First-principles data

DD-PBE0 on HSE06 geometries run on ferroelectric orthorhombic hafnium oxide, pair made of a Sc-for-Hf substitution and an Al-for-Hf substitution, charge -1, spin 1/2, about C1 symmetry, nucleus: O with 1 Al at 1.91 Å, 1 Hf at 2.29 Å and 1 Sc at 2.57 Å, with the most spin (remark: this charge is never the stable one; the electron may be partly the host's own) finished: isotropic ¹⁷O hyperfine coupling a = -45.0 MHz, axial ¹⁷O hyperfine coupling b (A∥ = a + 2b) = -115 MHz, quadrupole coupling eQVzz/h of ¹⁷O = -12.2 MHz, net spin on the atom (in its Voronoi cell) = 0.749 electrons
PBEsol on HSE06 geometries run on alpha-Al2O3 (space group R-3c), Zn on Al's site next to interstitial H, charge +1, spin 1/2, about C1 symmetry, nucleus: O with 4 Al at 1.88 to 2.04 Å, 2.45 Å from the atom with the most spin finished: isotropic ¹⁷O hyperfine coupling a = -13.1 MHz, axial ¹⁷O hyperfine coupling b (A∥ = a + 2b) = -28.8 MHz, quadrupole coupling eQVzz/h of ¹⁷O = -1.31 MHz, net spin on the atom (in its Voronoi cell) = 0.179 electrons
DFT-HSE06 run on monoclinic ZrO2 (space group P21/c), Nb on Zr's site next to interstitial O, charge 0, spin 1/2, about C1 symmetry, nucleus: O with 1 O at 2.03 Å and 3 Zr at 2.10 to 2.21 Å, 2.03 Å from the atom with the most spin (remark: this charge is never the stable one) finished: isotropic ¹⁷O hyperfine coupling a = -52.1 MHz, axial ¹⁷O hyperfine coupling b (A∥ = a + 2b) = -67.3 MHz, quadrupole coupling eQVzz/h of ¹⁷O = -4.31 MHz, field-gradient asymmetry η = 0.32, net spin on the atom (in its Voronoi cell) = 0.400 electrons, net s spin on the atom (in its PAW sphere) = 0.009 electrons